Simulation summary

K2Zr3Pd9P7 (P-6), (10-10) facet by r2SCAN => surface energy γ 0.8 J/m²
BiSc3(BO3)4 (C2/c), (001) surface by r2SCAN => surface energy γ 0.9 J/m²